Computed values

Calculations on MgCaBaAs2 (No. 36) with r2SCAN+rVV10 yield a mh* (∥ c) of 0.20 m₀, a hole effective mass along the b axis of 1.1 m₀ and a hole effective mass along the a axis of 1.1 m₀. With r2SCAN+rVV10, we obtain for PbSrLi2Br6 (No. 146) an effective hole mass parallel to the ab plane of 2.0 m₀ and a mh* (∥ c) of 3.0 m₀. Calculations on PuAgCl6 (No. 148) with r2SCAN+rVV10 yield an effective hole mass parallel to the ab plane of 2.7 m₀ and a mh* (∥ c) of 5.5 m₀. Calculations on Pb3Fe2P4O16 (No. 14) with r2SCAN+U yield a hole effective mass along the b axis of 5.5 m₀, an effective hole mass along a direction tilted 11° from the normal to the a–b plane of 6.1 m₀ and a hole effective mass at 11° from the a axis of 14 m₀. Calculations on PaGa2NaBr8 (No. 10) with r2SCAN+rVV10 yield an effective hole mass along a direction tilted 3° from the normal to the a–b plane of 1.2 m₀, a hole effective mass at 3° from the a axis of 1.9 m₀ and a hole effective mass along the b axis of 6.7 m₀. With r2SCAN+rVV10, we obtain for C10H10Br2HgN6O2 (No. 2) a hole effective mass at 5 degrees from the direction perpendicular to the bc plane of 0.39 m₀ and a hole effective mass along the b axis of 3.0 m₀. Calculations on Ba8P3NCl4 (No. 166) with r2SCAN+rVV10 yield an effective hole mass parallel to the ab plane of 4.8 m₀ and a mh* (∥ c) of 16 m₀. With r2SCAN+rVV10, we obtain for NaBr·H2O (No. 51) a hole effective mass along the a axis of 1.6 m₀, a mh* (∥ c) of 2.7 m₀ and a hole effective mass along the b axis of 15 m₀. With r2SCAN+rVV10, we obtain for GdAgTl2I6 (No. 147) an effective hole mass parallel to the ab plane of 0.89 m₀ and a mh* (∥ c) of 1.2 m₀. Calculations on KCu3F8 (C2/m) with r²SCAN yield a hole effective mass along the b axis of 4.2 m₀, a hole mass mh at 21 degrees from [10−1] of 10 m₀ and a hole mass mh at 11 degrees from [101] of 29 m₀. Calculations on FeCdNa2Cl6 (No. 1) with r2SCAN+U yield a hole mass mh at 7 degrees from [10−1] of 16 m₀. With r²SCAN, we obtain for alpha-TeO2 (No. 92) an effective hole mass parallel to the ab plane of 2.4 m₀ and a mh* (∥ c) of 2.3 m₀. With r²SCAN, we obtain for Cu2AuPS4 (I-42m) an effective hole mass parallel to the ab plane of 0.82 m₀ and a mh* (∥ c) of 1.6 m₀. With r²SCAN, we obtain for Nb6Sr14O29 (No. 1) an effective mass of holes in the [110] direction of 5.2 m₀ and an effective mass of holes in the [1−10] direction of 6.7 m₀. With r2SCAN+U, we obtain for BaV13O18 (P1) an effective mass of holes in the [111] direction of 12 m₀. Calculations on V2SbP3O12 (No. 15) with r2SCAN+U yield a hole effective mass along the b axis of 6.0 m₀, a valence-band hole effective mass at an angle of 7° to c of 7.3 m₀ and a hole effective mass at 7 degrees from the direction perpendicular to the bc plane of 21 m₀. Calculations on C12H9Cl2CuN3S (No. 9) with r2SCAN+rVV10 yield a valence-band hole effective mass at an angle of 10° to c of 2.4 m₀, a hole effective mass at 10 degrees from the direction perpendicular to the bc plane of 4.6 m₀ and a hole effective mass along the b axis of 28 m₀. Calculations on HfHCl3 (No. 46) with r2SCAN+rVV10 yield a mh* (∥ c) of 2.3 m₀ and a hole effective mass along the a axis of 3.3 m₀. Calculations on CuGdOTe (No. 129) with r²SCAN yield an effective hole mass parallel to the ab plane of 0.39 m₀ and a mh* (∥ c) of 2.2 m₀. Calculations on Cd(C4H3N2Cl)2(SCN)2 (No. 2) with r2SCAN+rVV10 yield a hole effective mass at 6° from the a axis of 2.3 m₀ and an effective hole mass at 10 degrees from the direction perpendicular to the a–c plane of 23 m₀. Calculations on NpSc2Cs2Te6 (No. 12) with r2SCAN+rVV10 yield a hole effective mass along the a axis of 0.60 m₀ and a hole effective mass along the b axis of 0.83 m₀. Calculations on Mo2O3(PO4)2 (P21/m) with r²SCAN yield a hole effective mass along the b axis of 1.5 m₀, a hole mass mh at 2 degrees from [101] of 6.6 m₀ and a hole mass mh at 13 degrees from [10−1] of 36 m₀. With r2SCAN+rVV10, we obtain for C3N3Cl3 (C2/c) a hole effective mass along the a axis of 1.2 m₀, a hole effective mass along the b axis of 2.0 m₀ and a hole effective mass mh* normal to the (001) plane of 43 m₀. With r²SCAN, we obtain for ZnSiP (No. 12) a hole effective mass along the b axis of 0.17 m₀, a hole mass mh at 17 degrees from [10−1] of 0.68 m₀ and a hole effective mass at 21 degrees from the direction perpendicular to the bc plane of 1.6 m₀.